Calculated properties

formula	symmetry	method	remark	net magnetic moment μ [μB per atom]
SrRhSb	Pnma	r²SCAN+rVV10	-	0.00
Sc5In2O2	Imma	r²SCAN	the magnetic order is undecided	0.06